Calculated properties

| formula | system | theory | remark | result |
|---|---|---|---|---|
| bare W(110) slab | reaction Hf(OtBu)4 → C16H35HfO4* + H* (by C-H scission; Hf(OtBu)4 = tetrakis(tert-butoxo)hafnium) at a full inhibitor layer of butanethiol (bound by BuSH → C4H9* + S* + ½ H2; 2.7 per nm²), in-plane cell area 1.48 nm², pressure of the gas 10 Pa | transition-state theory on rev-vdW-DF2//r2SCAN+rVV10 | not checked against measurements; an unconfirmed saddle; assumes that the H is carried off; the inhibitors move aside, over an unknown barrier; with estimated vibrations | log₁₀ of the net reaction rate per surface site (s⁻¹) at 150 °C, side reactions ignored -16.2; log₁₀ of the net reaction rate per surface site (s⁻¹) at 250 °C, side reactions ignored -14.5; log₁₀ of the net reaction rate per surface site (s⁻¹) at 350 °C, side reactions ignored -13.3 |
| amorphous Si3N4, surface groups: 4.3 NH2/nm² + 4.3 NH/nm² | reaction N-H* + HfCl4 → N-HfCl3* + HCl at a full inhibitor layer of benzotriazole (bound by benzotriazole + NH2* → C6H4N3* + NH3; 3.4 per nm²), less one molecule per cell,, in-plane cell area 1.16 nm², pressure of the gas 10 Pa | transition-state theory on optB88-vdW//r2SCAN+rVV10 | not checked against measurements; from a constrained structure, not a true saddle; its edge-sharing tetrahedra may be unusually reactive; one patch of a glass that a learned potential made; the slab has a lower form; with estimated vibrations | log₁₀ of the net reaction rate per surface site (s⁻¹) at 150 °C, side reactions ignored -2.3; log₁₀ of the net reaction rate per surface site (s⁻¹) at 250 °C, side reactions ignored -0.2; log₁₀ of the net reaction rate per surface site (s⁻¹) at 350 °C, side reactions ignored -0.2 |
| bare Ru(0001) slab | reaction AlCl3 → AlCl2* + Cl*, in-plane cell area 1.01 nm², pressure of the gas 10 Pa | transition-state theory on r2SCAN+rVV10 | this method missed its lab check on sticking probabilities; the product can fall back, so it assumes a further step that takes 1 s | log₁₀ of the net reaction rate per surface site (s⁻¹) at 150 °C, side reactions ignored 3.1; log₁₀ of the net reaction rate per surface site (s⁻¹) at 250 °C, side reactions ignored 2.5; log₁₀ of the net reaction rate per surface site (s⁻¹) at 350 °C, side reactions ignored 2.1; log₁₀ of the net reaction rate per surface site (s⁻¹) at 450 °C, side reactions ignored 1.8 |
| amorphous Al2O3 film surface with an areal OH density of 7.2/nm² | reaction SiPh(OMe)3 → SiPh(OMe)2* + OMe* (SiPh(OMe)3 = trimethoxy(phenyl)silane), in-plane cell area 2.22 nm², pressure of the gas 10 Pa | transition-state theory on ωB97M-V//r2SCAN+rVV10 | r2SCAN+rVV10 missed its lab check on sticking probabilities; a product has no bond to the surface, and might desorb; one patch of a glass that a learned potential made; the product can fall back, so it assumes a further step that takes 1 s; the slab has a lower form; with estimated vibrations | log₁₀ of the net reaction rate per surface site (s⁻¹) at 150 °C, side reactions ignored -7.0; log₁₀ of the net reaction rate per surface site (s⁻¹) at 250 °C, side reactions ignored -6.4; log₁₀ of the net reaction rate per surface site (s⁻¹) at 350 °C, side reactions ignored -8.0; log₁₀ of the net reaction rate per surface site (s⁻¹) at 450 °C, side reactions ignored -9.2 |
| amorphous SiO2 film surface with an areal OH density of 4.1/nm² | reaction O-H* + Hf(OtBu)4 → O-Hf(OtBu)3* + tBuOH (Hf(OtBu)4 = tetrakis(tert-butoxo)hafnium) at a full inhibitor layer of acetic acid (bound by AcOH + OH* → C2H3O2* + H2O; 3.4 per nm²), in-plane cell area 1.45 nm², pressure of the gas 10 Pa | transition-state theory on optB88-vdW//r2SCAN+rVV10 | not checked against measurements; an unconfirmed saddle; one patch of a glass that a learned potential made; the separated products may be too high; the slab has a lower form; with estimated vibrations | log₁₀ of the net reaction rate per surface site (s⁻¹) at 150 °C, side reactions ignored 3.2; log₁₀ of the net reaction rate per surface site (s⁻¹) at 250 °C, side reactions ignored 1.7; log₁₀ of the net reaction rate per surface site (s⁻¹) at 350 °C, side reactions ignored 0.5 |
| pristine TiN(100) | reaction [C4H9S]* + Mo(MeCp)(CO)2(NO) → [C4H9S]Mo(MeCp)(CO)(NO)* + CO (Mo(MeCp)(CO)2(NO) = dicarbonyl(methylcyclopentadienyl)(nitrosyl)molybdenum) at a full inhibitor layer of butanethiol (bound by BuSH → C4H9S* + ½ H2; 5.6 per nm²), less one molecule per cell,, in-plane cell area 1.78 nm², pressure of the gas 10 Pa | transition-state theory on r2SCAN+rVV10 | not checked against measurements; an unconfirmed saddle; other bonds change too; the reference layer relaxed to a lower form; with estimated vibrations | log₁₀ of the net reaction rate per surface site (s⁻¹) at 150 °C, side reactions ignored -24.2; log₁₀ of the net reaction rate per surface site (s⁻¹) at 250 °C, side reactions ignored -20.2; log₁₀ of the net reaction rate per surface site (s⁻¹) at 350 °C, side reactions ignored -17.5 |
| bare Cu(111) slab | reaction HCOOH → O2CH* + H* (by O-H scission), in-plane cell area 0.88 nm², pressure of the gas 10 Pa | transition-state theory on rev-vdW-DF2//r2SCAN+rVV10 | this method missed its lab check on sticking probabilities; assumes that the H is carried off | log₁₀ of the net reaction rate per surface site (s⁻¹) at 150 °C, side reactions ignored 0.0; log₁₀ of the net reaction rate per surface site (s⁻¹) at 250 °C, side reactions ignored 0.2; log₁₀ of the net reaction rate per surface site (s⁻¹) at 350 °C, side reactions ignored 0.4; log₁₀ of the net reaction rate per surface site (s⁻¹) at 450 °C, side reactions ignored 0.5 |
| amorphous Ta2O5 film surface with an areal OH density of 4.7/nm² | reaction RuCpEt(CO)2 → Ru(C5H5)Et(CO)* + CO (RuCpEt(CO)2 = dicarbonyl(cyclopentadienyl)(ethyl)ruthenium), in-plane cell area 1.27 nm², pressure of the gas 10 Pa | transition-state theory on rev-vdW-DF2//r2SCAN+rVV10 | this method missed its lab check on sticking probabilities; one patch of a glass that a learned potential made; the saddle may be that of another motion; the slab has a lower form; with estimated vibrations | log₁₀ of the net reaction rate per surface site (s⁻¹) at 150 °C, side reactions ignored -17.3; log₁₀ of the net reaction rate per surface site (s⁻¹) at 250 °C, side reactions ignored -14.4; log₁₀ of the net reaction rate per surface site (s⁻¹) at 350 °C, side reactions ignored -12.4; log₁₀ of the net reaction rate per surface site (s⁻¹) at 450 °C, side reactions ignored -10.9 |
| amorphous HfO2 film surface with an areal OH density of 6.7/nm² | reaction Ru(tmm)(CO)3 → Ru(tmm)(CO)2* + CO (Ru(tmm)(CO)3 = tricarbonyl(trimethylenemethane)ruthenium) at a full inhibitor layer of aniline (bound by aniline + OH* → C6H6N* + H2O; 4.2 per nm²), in-plane cell area 1.19 nm², pressure of the gas 10 Pa | transition-state theory on HSE06-D3(BJ)//r2SCAN+rVV10 | not checked against measurements; a surface atom is drawn up, over an unknown barrier; from a constrained structure, not a true saddle; one patch of a glass that a learned potential made; the final products' energy is unknown; with estimated vibrations | log₁₀ of the net reaction rate per surface site (s⁻¹) at 150 °C, side reactions ignored -39.4; log₁₀ of the net reaction rate per surface site (s⁻¹) at 250 °C, side reactions ignored -31.9; log₁₀ of the net reaction rate per surface site (s⁻¹) at 350 °C, side reactions ignored -26.9 |
| amorphous TiO2 film surface with an areal OH density of 4.1/nm² | reaction O-H* + Ru(tmm)(CO)3 → O-Ru(CO)3(tmm·H)* (Ru(tmm)(CO)3 = tricarbonyl(trimethylenemethane)ruthenium) at a full inhibitor layer of butanethiol (bound by BuSH + OH* → C4H9S* + H2O; 2.7 per nm²), less one molecule per cell,, in-plane cell area 1.46 nm², pressure of the gas 10 Pa | transition-state theory on r2SCAN+rVV10 | not checked against measurements; one patch of a glass that a learned potential made; the product can fall back, so it assumes a further step that takes 1 s; with estimated vibrations | log₁₀ of the net reaction rate per surface site (s⁻¹) at 150 °C, side reactions ignored -6.1; log₁₀ of the net reaction rate per surface site (s⁻¹) at 250 °C, side reactions ignored -6.4; log₁₀ of the net reaction rate per surface site (s⁻¹) at 350 °C, side reactions ignored -7.6 |
| hydroxylated monoclinic ZrO2(-111), with 4.5 bridging OH per nm², carrying the product of Mo(CO)6 → Mo(CO)5* + CO | reaction Mo(CO)5* + H2 → Mo(CO)5(H2) (which leaves the surface), in-plane cell area 1.33 nm², pressure of the gas 10 Pa | transition-state theory on r2SCAN+rVV10 | not checked against measurements | log₁₀ of the net reaction rate per surface site (s⁻¹) at 150 °C, side reactions ignored -6.7; log₁₀ of the net reaction rate per surface site (s⁻¹) at 250 °C, side reactions ignored -4.7; log₁₀ of the net reaction rate per surface site (s⁻¹) at 350 °C, side reactions ignored -3.4; log₁₀ of the net reaction rate per surface site (s⁻¹) at 450 °C, side reactions ignored -2.5 |
| bare Mo(110) slab | reaction C5HF6O2* + H2 → Hhfac + H* at a full inhibitor layer of hexafluoroacetylacetone (enol) (bound by Hhfac → C5HO2F6* + ½ H2; 2.6 per nm²), in-plane cell area 1.54 nm², pressure of the gas 10 Pa | transition-state theory on r2SCAN+rVV10 | this method missed its lab check on layers' densities and losses; the loss may only thin the layer | log₁₀ of the net reaction rate per surface site (s⁻¹) at 150 °C, side reactions ignored -33.4; log₁₀ of the net reaction rate per surface site (s⁻¹) at 250 °C, side reactions ignored -23.0; log₁₀ of the net reaction rate per surface site (s⁻¹) at 350 °C, side reactions ignored -16.1; log₁₀ of the net reaction rate per surface site (s⁻¹) at 450 °C, side reactions ignored -12.2 |
| Si(100)-(2×1), with one Cl on each dimer atom | reaction HfCl4 → HfCl4 (which only trades Cl with the surface, and is left with no bond to it), 1.18 nm² cell, gas at 10 Pa | transition-state theory on rev-vdW-DF2//r2SCAN+rVV10 | this method missed its lab check on sticking probabilities; a product has no bond to the surface, and might desorb; the product can fall back, so it assumes a further step that takes 1 s | log₁₀ of the net reaction rate per surface site (s⁻¹) at 150 °C, side reactions ignored -9.9; log₁₀ of the net reaction rate per surface site (s⁻¹) at 250 °C, side reactions ignored -10.4; log₁₀ of the net reaction rate per surface site (s⁻¹) at 350 °C, side reactions ignored -10.6; log₁₀ of the net reaction rate per surface site (s⁻¹) at 450 °C, side reactions ignored -10.8 |
| amorphous MoO3 with 4.1 OH/nm² (model of the native oxide on Mo) | reaction [C6H6N]* + Hf(NMe2)4 → NMe2* + [C6H6N]Hf(NMe2)3 (Hf(NMe2)4 = tetrakis(dimethylamido)hafnium) at a full inhibitor layer of aniline (bound by aniline + OH* → C6H6N* + H2O; 2.7 per nm²), in-plane cell area 1.46 nm², pressure of the gas 10 Pa | transition-state theory on HSE06-D3(BJ)//r2SCAN+rVV10 | not checked against measurements; a structure isn't fully relaxed; an inhibitor lifts off the surface, over an unknown barrier; from a constrained structure, not a true saddle; its electronic state is in doubt; one patch of a glass that a learned potential made; with estimated vibrations | log₁₀ of the net reaction rate per surface site (s⁻¹) at 150 °C, side reactions ignored -8.6; log₁₀ of the net reaction rate per surface site (s⁻¹) at 250 °C, side reactions ignored -3.5; log₁₀ of the net reaction rate per surface site (s⁻¹) at 350 °C, side reactions ignored -1.4 |
| bare Co(0001) slab | reaction [C5H14NSi]* + HfCl4 → Cl* + [C5H14NSi]HfCl3* at a full inhibitor layer of (dimethylamino)trimethylsilane (bound by SiMe3(NMe2) → SiC5H14N* + ½ H2; 2.0 per nm²), in-plane cell area 1.47 nm², pressure of the gas 10 Pa | transition-state theory on optB88-vdW//r2SCAN+rVV10 | not checked against measurements; from a constrained structure, not a true saddle; the rate leaves out the wait in a deeper state, so may be far too fast; the top may be a constrained point on the way into the layer; with estimated vibrations | log₁₀ of the net reaction rate per surface site (s⁻¹) at 150 °C, side reactions ignored 4.2; log₁₀ of the net reaction rate per surface site (s⁻¹) at 250 °C, side reactions ignored 4.1; log₁₀ of the net reaction rate per surface site (s⁻¹) at 350 °C, side reactions ignored 2.1 |